Simulation summary

According to r2SCAN+rVV10, Ba2Au3GaSb4 (P-4m2) has an absorption of a small sphere in water (400 to 700 nm) of 16 μm²/μm³ and an absorption of a small sphere in water (700 to 1350 nm) of 5.7 μm²/μm³.